First-principles data

a Si dangling bond (backed by three Si) near the interface of HfO2 on Si(001), 0.7 Å into the Si from interface 2, the lower (001) face of Si against HfO2, total charge 0, reaction: among the atoms of Si-H + HCl, a step that breaks Si-H, O-H and Hf-Cl and forms Si-Cl, Hf-Cl, Hf-H and H-H
functional: r²SCAN
remark: one path at one site in one model; a more direct path may be much lower; only H's modes are counted; not checked against measurements
ZPE correction to the forward barrier (H): -0.147 eV
change in forward barrier height due to zero-point energy, deuterated: -0.104 eV
zero-point correction to the reverse barrier with hydrogen: -0.117 eV
ΔZPE‡_rev (D): -0.083 eV
ZPE correction to ΔE_rxn with ordinary hydrogen (protium): -0.030 eV
ZPE correction to the reaction energy (D): -0.021 eV

missing O atom near the interface of a HfSiO4 film on Si(001), 2.7 Å into the amorphous HfSiO4 from interface 1, the upper (001) face of Si against HfSiO4, total charge +1, reaction: H in the O vacancy → the vacancy + H on a nearby anion
functional: r²SCAN
remark: one path at one site in one model; the products have a lower arrangement; only H's modes are counted; not checked against measurements
ZPE correction to the forward barrier (H): 0.039 eV
change in forward barrier height due to zero-point energy, deuterated: 0.028 eV
zero-point correction to the reverse barrier with hydrogen: -0.038 eV
ΔZPE‡_rev (D): -0.027 eV
ZPE correction to ΔE_rxn with ordinary hydrogen (protium): 0.078 eV
ZPE correction to the reaction energy (D): 0.055 eV